Simulation summary

With LAK on r2SCAN geometries, we obtain for a Zn atom (bonded to 4 O; to 5 O without the defect; 2.39 Å from the defect) at an O vacancy (charge 0; the missing O was bonded to 2 Ga and 1 Zn; nearest metals Ga at 1.0 Å, Ga at 2.0 Å, Zn at 2.4 Å, Zn at 3.1 Å and Zn at 3.6 Å) in amorphous In-Ga-Zn-O (In:Ga:Zn = 1:3:6) (remark: such values missed their lab check; a learned potential made the glass) a quadrupole coupling C_Q of ⁶⁷Zn of -17.3 MHz.
Calculations on a Zn atom (bonded to 3 O; to 4 O without the defect; 2.21 Å from the defect) at an O vacancy (charge 0; the missing O was bonded to 1 In and 3 Zn; nearest metals Zn at 1.7 Å, In at 1.8 Å, Zn at 2.1 Å, Zn at 2.2 Å and Zn at 3.2 Å) in a-In-Zn-O (cation ratio In:Zn = 1:5) with DFT (r2SCAN) (remark: such values missed their lab check; a learned potential made the glass; includes a lasting rearrangement of the glass) yield a quadrupole coupling C_Q of ⁶⁷Zn of 34.2 MHz and a field-gradient asymmetry η of 0.44.
With HSE06 on r2SCAN geometries, we obtain for a Zn atom (bonded to 4 O at 1.85 to 2.08 Å) in a-Ga-Zn-O (cation ratio Ga:Zn = 1:2) (defect-free, quenched sample 7) (remark: such values missed their lab check; a learned potential made the glass) a quadrupole coupling C_Q of ⁶⁷Zn of 30.3 MHz.
With HSE06 on r2SCAN geometries, we obtain for a Zn atom (bonded to 5 O at 1.97 to 2.20 Å) in a-In-Zn-O (cation ratio In:Zn = 1:2) (defect-free, quenched sample 6) (remark: such values missed their lab check; a learned potential made the glass) a quadrupole coupling C_Q of ⁶⁷Zn of 11.7 MHz.